DFT results

* Al2BaBi2O7 in R32, uniaxial [0001] strain of -1%: DFT-r2SCAN volume 17.6 Å³/atom